First-principles data

| Crystal | Case | Method | Remark | Migration energy for exchange with a neighbouring Mo vacancy [eV] |
|---|---|---|---|---|
| substitutional Pd on the Mo site in amorphous MoN | mean across local environments, one per site | r²SCAN | not checked against measurements; a learned potential made the glass; sites were chosen for an easy hop of the host's atom | 0.32 |